atomic S on the Ir(211) stepped surface (most favorable site, 1.4 S atoms nm⁻²) was studied in rev-vdW-DF2, where its vibrational frequency of S in the fixed host (lowest of three modes) equals 196 cm⁻¹, its vibrational frequency of S in the fixed host (middle of three modes) equals 254 cm⁻¹ and its vibrational frequency of S in the fixed host (highest of three modes) equals 364 cm⁻¹.